Calculated properties

Q: What does r²SCAN+rVV10 give for the ligand transfer F* + Al(CH3)3 → CH3* + AlF(CH3)2, which hands CH3 to a top Sn atom (originally bonded to 6 F) on SnF4(001) (1.65 nm² surface cell)?
A: The product-state length of the new C-Sn bond is 2.10 Å.